First-principles data

melt-quenched amorphous SiMgAlBON (18.7 at.% Si, 12.1 at.% Mg, 7.1 at.% Al, 3.7 at.% B, 43.8 at.% O and 14.6 at.% N) by r2SCAN+rVV10 (remark: a learned potential made the glass) -> mean bond length 1.814 Å, formation energy -2.48 eV/atom